compound; symmetry; system; method; result
AuIrSc2C; P4/mmm, No. 123; 193Ir Mössbauer effect; r2SCAN; chemical isomer shift of Ir relative to iridium metal 1.17 mm/s
SrRhCu2; R-3m; -; r2SCAN; "average net Bader charge per Sr atom 1.39 e; average net Bader charge per Rh atom -0.86 e; average net Bader charge per Cu atom -0.27 e"
GaLi3SiO5; Pna21, No. 33; -; r2SCAN; "bandgap pressure coefficient αP 45.7 meV/GPa; calculated band-gap deformation potential dE_g/d ln V -4.06 eV; calculated change in the smallest direct energy gap per unit volumetric strain -4.19 eV; bulk modulus 88.9 GPa"
MgBaSi; Pnma, No. 62; -; r2SCAN; heat of formation -0.42 eV/atom
AuCu4Ho; F-43m, No. 216; -; r2SCAN; compression modulus 135 GPa
SnRhNiLaAs; P4/nmm, No. 129; -; r2SCAN; "n(La 5d) per atom summed over filled states 2.2; occupied La 5d band center relative to the Fermi level -2.81 eV; n(La 4f) per atom summed over filled states 0.2; occupied La 4f band center relative to the Fermi level -1.89 eV; n(Ni 3d) per atom summed over filled states 8.8; occupied Ni 3d band center relative to the Fermi level -2.11 eV"
NaMo2O2(PO4)(P2O7); P-1; -; r²SCAN+U shifted to the HSE06 gap; "threshold energy for direct absorption of 1 per micrometer 3.36 eV; calculated absorption threshold measured from the band-gap energy 0.11 eV; threshold energy for direct absorption of 10 per micrometer 4.84 eV; direct-transition absorption coefficient α(589 nm) 0.00 per μm; ideal PCE at 0.5 μm absorber thickness (direct transitions only) 1.1 %"
Pt13Ni3; Amm2, No. 38; -; r2SCAN; "magnetisation μ0M 0.34 T; spin polarization at EF -41 %"